{"compound": "InVNAs", "space_group": "P3m1", "method": "PET-OMat-S (machine-learned potential)", "remark": "without LO-TO splitting", "highest zone-center phonon frequency [cm-1]": 532}
{"compound": "Ga2AsBr", "space_group": "R3m", "system": "-1% biaxial strain in the (0001) plane", "method": "DFT (LDA)", "lowest optical phonon at the zone centre (negative if imaginary) [cm⁻¹]": 36.24}